DFT results

Mg1 Pt4 Sc3 (P4/mmm) | r²SCAN | DOS at the Fermi level (SOC included): 0.47 per eV per atom | cohesive energy Ec including the spin-orbit interaction: 5.48 eV per atom
Cr1 Mg14 Mn1 O16 (Pmmm) | r2SCAN+U | mean atomic volume: 10 Å3/atom